DFT results

tetragonal CuF4Rb2 (I4/mmm, tetragonal)
functional: r²SCAN
maximum local magnetic moment: 0.75 Bohr magnetons
spontaneous magnetization: 0.00 T
energy by which FM order is favored over the best competing order: -1 meV per magnetic atom